{"formula": "P3121 BeF2(10-10) on P42/mnm MgF2(100)", "xc": "r2SCAN+rVV10 with HSE06 band edges", "ΔEv (BeF₂ relative to MgF₂) [eV]": -0.508, "ΔEc (BeF₂ relative to MgF₂) [eV]": 0.927}
{"formula": "trigonal La₂O₃(0001) on cubic LaAlO₃(110)", "xc": "r2SCAN+rVV10 with HSE06 band edges", "ΔEv (La₂O₃ relative to LaAlO₃) [eV]": 0.296, "ΔEc (La₂O₃ relative to LaAlO₃) [eV]": 0.701}